- monoclinic HfO₂(1̄11), initially bare, with O replaced by 2 Br at 3.1 per nm², recoil ejection of HfBr2 from the surface, HfBr₂ incl. shared ligands, outward surface-normal kick, 4 Hf-O, 3 Br-Hf surface bonds, Hf 2.50 Å below the top atom, 1.31 nm² cell, 0 K: HSE06 on r²SCAN geometries (remark: not checked against measurements) single-point removal energy of neutral HfBr₂ with no geometry optimization 19.01 eV
- H/Si₀.₅Ge₀.₅(100)-(2×1) (1 H per dimer atom) + HF (3.3 nm⁻²), recoil ejection of SiHF from the surface, entire SiHF fragment knocked perpendicularly away from the surface, initially held by 2 Si–Ge bonds with its Si atom 3.13 Å lower than the highest atom, lateral cell area 1.22 nm², 0 K: DFT-r2SCAN (remark: not checked against measurements) single-point removal energy of neutral SiHF with no geometry optimization 4.15 eV